With BLYP, we obtain for MnFe [P4/mmm] (remark: doubtful) an electronic DOS in a window of about ±0.2 eV centered on the Fermi energy of 1.528 states/eV per atom and a Fermi velocity averaged over the Fermi surface of 3.303 10⁵ m/s. With DFT-PBE, we obtain for a (11-20) slab of ω-titanium (11.4 Å thin film) an electronic DOS in a window of about ±0.2 eV centered on the Fermi energy of 1.488 states/eV per atom. Calculations on a (110) slab of W4Mo3 [I4/mmm] (8.9 Å thin film) with DFT-PBEsol (remark: doubtful) yield an electronic DOS in a window of about ±0.2 eV centered on the Fermi energy of 0.840 states/eV per atom. Calculations on FeCo2 [P-3m1] with DFT (LDA) yield an electronic DOS in a window of about ±0.2 eV centered on the Fermi energy of 1.583 states/eV per atom, a Fermi velocity averaged over the Fermi surface of 2.415 10⁵ m/s, a spin polarization near EF of -15.27 % and a largest on-site spin moment of 1.919 μB. With DFT-PBE, we obtain for a film with its surfaces parallel to the (100) planes of Al2Cu (thickness of about 13 Å, with substitution of the outermost Cu by Ni) (remark: doubtful) an electronic DOS in a window of about ±0.2 eV centered on the Fermi energy of 0.425 states/eV per atom. Calculations on Li2Mg [Cmcm] with r2SCAN+D3(BJ) yield an electronic DOS in a window of about ±0.2 eV centered on the Fermi energy of 0.446 states/eV per atom. With DFT (LDA), we obtain for a (100) slab of Ni2MnGa [I4/mmm] (7.5 Å thin film) an electronic DOS in a window of about ±0.2 eV centered on the Fermi energy of 0.777 states/eV per atom, a spin polarization near EF of -14.16 % and a largest on-site spin moment of 3.688 μB. With DFT (r2SCAN), we obtain for a (110) slab of B2 YIr [Pm-3m] (4.8 Å thin film) (remark: doubtful) an electronic DOS in a window of about ±0.2 eV centered on the Fermi energy of 0.369 states/eV per atom. Calculations on a film with its surfaces parallel to the (10-10) planes of TaMoN2 (≈8-Å-thick layer) with DFT (r2SCAN) yield an electronic DOS in a window of about ±0.2 eV centered on the Fermi energy of 0.425 states/eV per atom. Calculations on a (11-20) slab of 6R-calcium disilicide [R-3m] (7.7 Å thin film) with DFT-PBEsol yield an electronic DOS in a window of about ±0.2 eV centered on the Fermi energy of 0.308 states/eV per atom. With DFT (LDA), we obtain for Ag3Zn [C2/m] an electronic DOS in a window of about ±0.2 eV centered on the Fermi energy of 0.246 states/eV per atom and a Fermi velocity averaged over the Fermi surface of 11.95 10⁵ m/s. With DFT-PBEsol, we obtain for a film with its surfaces parallel to the (10-10) planes of MnSb (manganese monoantimonide) (thickness of about 10 Å, with substitution of the outermost Sb by As) an electronic DOS in a window of about ±0.2 eV centered on the Fermi energy of 0.624 states/eV per atom, a spin polarization near EF of 6.03 % and a largest on-site spin moment of 3.072 μB. Calculations on CoAgAl2 [P4/mmm] with DFT (LDA) yield an electronic DOS in a window of about ±0.2 eV centered on the Fermi energy of 0.463 states/eV per atom, a spin polarization near EF of -3.45 % and a largest on-site spin moment of 0.331 μB. With WC, we obtain for a (100) slab of W2MoSi6 [C2/m] (15.6 Å thin film) an electronic DOS in a window of about ±0.2 eV centered on the Fermi energy of 0.315 states/eV per atom. Calculations on the (100) surface of AuCu2Sn [Ama2] (6.7 Å film) with PW91 yield an electronic DOS in a window of about ±0.2 eV centered on the Fermi energy of 0.455 states/eV per atom. With MS2, we obtain for a (001) slab of BaSn [Cmcm] (14.2 Å thin film) (remark: doubtful) an electronic DOS in a window of about ±0.2 eV centered on the Fermi energy of 0.414 states/eV per atom. With DFT-PBE, we obtain for a film with its surfaces parallel to the (11-20) planes of SbAs (antimony arsenide) (≈10-Å-thick layer) (remark: doubtful) an electronic DOS in a window of about ±0.2 eV centered on the Fermi energy of 0.121 states/eV per atom. Calculations on FeCoO4 [P2/m] with optB88-vdW yield an electronic DOS in a window of about ±0.2 eV centered on the Fermi energy of 0.673 states/eV per atom, a spin polarization near EF of -71.14 % and a largest on-site spin moment of 2.038 μB. Calculations on the (100) surface of SrCu2Sb2 [P4/nmm] (6.8 Å film) with DFT-PBEsol yield an electronic DOS in a window of about ±0.2 eV centered on the Fermi energy of 0.409 states/eV per atom. Calculations on a (100) slab of CaBe2Ge2-type ThNi2P2 (6.1 Å thin film) with DFT (r2SCAN) yield an electronic DOS in a window of about ±0.2 eV centered on the Fermi energy of 0.596 states/eV per atom. With PBE+D4, we obtain for a (001) slab of InGaBi2 [P-4m2] (14.2 Å thin film) (remark: doubtful: the k-mesh, or the interpolation on it, may be too coarse) an electronic DOS in a window of about ±0.2 eV centered on the Fermi energy of 0.316 states/eV per atom. With rev-vdW-DF2, we obtain for a (010) slab of RhPbBi [Ima2] (13.4 Å thin film) an electronic DOS in a window of about ±0.2 eV centered on the Fermi energy of 0.565 states/eV per atom. Calculations on a (111) slab of Zr3Cd [Pm-3m] (5.1 Å thin film) with DFT-PBEsol yield an electronic DOS in a window of about ±0.2 eV centered on the Fermi energy of 1.483 states/eV per atom. With RPBE, we obtain for a (001) slab of NiO (nickelous oxide) [Fm-3m] (6.3 Å thin film) (remark: not the ground state) an electronic DOS in a window of about ±0.2 eV centered on the Fermi energy of 0.769 states/eV per atom, a spin polarization near EF of -14.22 % and a largest on-site spin moment of 1.427 μB. Experiment gives CoFe (Pm-3m) an ordered moment of 3 μB (CuZn type, for Fe, ordered state). Calculations on B2 CoFe with DFT-PBEsol yield an electronic DOS in a window of about ±0.2 eV centered on the Fermi energy of 0.727 states/eV per atom, a spin polarization near EF of -60.80 % and a largest on-site spin moment of 2.767 μB. With DFT-PBEsol, we obtain for a (001) slab of WGe [P213] (7.5 Å thin film) an electronic DOS in a window of about ±0.2 eV centered on the Fermi energy of 0.539 states/eV per atom. Calculations on the (010) surface of FeNiB2 [Pmn21] (5.2 Å film) with DFT (r2SCAN) (remark: doubtful) yield an electronic DOS in a window of about ±0.2 eV centered on the Fermi energy of 0.668 states/eV per atom. With DFT (r2SCAN), we obtain for a (110) slab of SnGeSb2 [I-42d] (5.7 Å thin film) (remark: doubtful) an electronic DOS in a window of about ±0.2 eV centered on the Fermi energy of 0.165 states/eV per atom. Calculations on a film with its surfaces parallel to the (010) planes of TaNb3Ru4 (about 12 Å thick, orientation given in the ordered crystal's axes, with titanium in place of the outermost niobium) with DFT-PBEsol yield an electronic DOS in a window of about ±0.2 eV centered on the Fermi energy of 1.121 states/eV per atom. With DFT-PBEsol, we obtain for a (10-10) slab of TaN (tantalum(III) nitride) [P63/mmc] (7.5 Å thin film) an electronic DOS in a window of about ±0.2 eV centered on the Fermi energy of 0.465 states/eV per atom. Calculations on NiCu5 [C2/m] with DFT (LDA) yield an electronic DOS in a window of about ±0.2 eV centered on the Fermi energy of 0.409 states/eV per atom. With r2SCAN+rVV10, we obtain for a (010) slab of Hf2TiC3 [Cmmm] (13.5 Å thin film) an electronic DOS in a window of about ±0.2 eV centered on the Fermi energy of 0.147 states/eV per atom.